Computed values

amorphous indium-zinc oxide (1:1 In:Zn), H atom (neighbours Zn at 1.66 Å (which has 3 O), Zn at 1.81 Å (3 O); nearest O at 2.36 and 2.55 Å) at an O vacancy with one H 2.2 Å away (charge -1; as H on metal; the missing O was bonded to 2 In and 1 Zn; the metals nearest to the vacant site are Zn at 1.7 Å, In at 1.7 Å, In at 1.9 Å, Zn at 3.1 Å and Zn at 3.5 Å); LAK on r²SCAN geometries (remark: such values missed their lab check, which had only other elements; a learned potential made the glass; it may ionize in a larger cell; metals trap two of the electrons, and in HSE06 such forms are almost never as stable as charge +1); nuclear quadrupole coupling constant C_Q of ²H: 0.070 MHz; asymmetry parameter η of the electric field gradient tensor: 0.12